First-principles data

HSE gives Al3 O8 Sc1 Zn2 in No. 166 (+1.6% biaxial strain in the (0001) plane) a computed bandgap energy of 5.33 eV.